Crystal; Space group; Theory; Remark; Energy of mixing ΔE_mix (reference states: ErAu2Sn and ErRu2Sn, both in space group Fm-3m) [meV atom⁻¹]
Er2RuAu3Sn2; P-4m2; DFT-PBEsol; doubtful: the cell and its end members may not have kept one structure; 94.98